First-principles data

| Formula | Space group | Functional | Remark | Result | measured |
|---|---|---|---|---|---|
| NpBa2CsO5 | Immm, no. 71 | DFT-HSE06 | - | calculated smallest direct band-gap energy E_g,dir 3.02 eV | - |
| Cs4UO11C3 | C2/c, no. 15 | DFT-HSE06 | - | calculated smallest direct band-gap energy E_g,dir 4.18 eV; calculated electronic band gap E_g with SOC included 3.99 eV; calculated direct band gap with SOC 3.99 eV | - |
| HoTbRb2O4 | P2/m, no. 10 | DFT-r2SCAN | 4f levels left out | calculated smallest direct band-gap energy E_g,dir 4.07 eV | - |
| Rb2IF7 | C2/c | DFT-HSE06 | - | calculated smallest direct band-gap energy E_g,dir 4.96 eV; calculated electronic band gap E_g with SOC included 4.77 eV; calculated direct band gap with SOC 4.77 eV | - |
| Sn2PdNiZr2 | Pm, no. 6 | DFT-HSE06 | - | calculated smallest direct band-gap energy E_g,dir 0.51 eV; calculated electronic band gap E_g with SOC included 0.39 eV; calculated direct band gap with SOC 0.50 eV | - |
| Cr2MgRaO8 | P-3m1, no. 164 | DFT-HSE06 | - | calculated smallest direct band-gap energy E_g,dir 4.00 eV; calculated electronic band gap E_g with SOC included 4.00 eV; calculated direct band gap with SOC 4.00 eV | - |
| PuSc2K3S6 | C2/m, no. 12 | DFT-HSE06 | - | calculated smallest direct band-gap energy E_g,dir 2.52 eV | - |
| CsRhTeO6 | P312 | DFT-HSE06 | - | calculated smallest direct band-gap energy E_g,dir 1.87 eV | - |
| NpIn2Cl4F2 | C2/m, no. 12 | DFT-HSE06 | - | calculated smallest direct band-gap energy E_g,dir 2.69 eV | - |
| C16H4N2S2F6 | P-1 | DFT-HSE06 | - | calculated smallest direct band-gap energy E_g,dir 3.00 eV; calculated electronic band gap E_g with SOC included 2.94 eV | - |
| Tl2SeBr2Cl4 | I4/mmm | DFT-HSE06 | - | calculated smallest direct band-gap energy E_g,dir 2.93 eV; calculated electronic band gap E_g with SOC included 2.56 eV; calculated direct band gap with SOC 2.89 eV | - |
| USnS3 | Pnma | DFT-HSE06 | - | calculated smallest direct band-gap energy E_g,dir 2.14 eV | - |
| Ba2P7Cl | P21/m, no. 11 | DFT-HSE06 | - | calculated smallest direct band-gap energy E_g,dir 2.51 eV; calculated electronic band gap E_g with SOC included 2.06 eV | - |
| LiBH3 | C2/m, no. 12 | DFT-HSE06 | - | calculated smallest direct band-gap energy E_g,dir 6.54 eV; calculated electronic band gap E_g with SOC included 6.23 eV | - |
| Mn4HgBr8 | R-3m, no. 166 | DFT-HSE06 | - | calculated smallest direct band-gap energy E_g,dir 3.29 eV; calculated electronic band gap E_g with SOC included 3.16 eV | - |
| CaRb2CsF5 | Immm, no. 71 | DFT-HSE06 | - | calculated smallest direct band-gap energy E_g,dir 7.75 eV; calculated electronic band gap E_g with SOC included 7.74 eV | - |
| CrGaCsF6 | Imma, no. 74 | DFT-HSE06 | - | calculated smallest direct band-gap energy E_g,dir 2.75 eV | - |
| AsTeBr | P3m1, no. 156 | DFT-HSE06 | - | calculated smallest direct band-gap energy E_g,dir 1.49 eV; calculated electronic band gap E_g with SOC included 1.20 eV; calculated direct band gap with SOC 1.29 eV | - |
| C19H9F6O3P | R-3c, no. 167 | DFT-HSE06 | - | calculated smallest direct band-gap energy E_g,dir 2.57 eV; calculated electronic band gap E_g with SOC included 2.57 eV | - |
| SnTiSe3 | Pnma, no. 62 | DFT-HSE06 | - | calculated smallest direct band-gap energy E_g,dir 0.63 eV; calculated electronic band gap E_g with SOC included 0.58 eV; calculated direct band gap with SOC 0.60 eV | - |
| Ba2ThTiS6 | C2/m | DFT-HSE06 | - | calculated smallest direct band-gap energy E_g,dir 1.70 eV; calculated electronic band gap E_g with SOC included 1.70 eV; calculated direct band gap with SOC 1.70 eV | - |
| SnCa2O4 | Imma, no. 74 | DFT-HSE06 | - | calculated smallest direct band-gap energy E_g,dir 4.21 eV; calculated electronic band gap E_g with SOC included 3.74 eV; calculated direct band gap with SOC 4.20 eV | SnCa2O4 (Pbam): band gap = 5.05 eV |
| Ag3Bi3GeS8 | R-3m | DFT-HSE06 | - | calculated smallest direct band-gap energy E_g,dir 1.36 eV; calculated electronic band gap E_g with SOC included 0.69 eV; calculated direct band gap with SOC 1.21 eV | - |
| RbLiPaSe3 | Cmcm | DFT-HSE06 | - | calculated smallest direct band-gap energy E_g,dir 2.42 eV | - |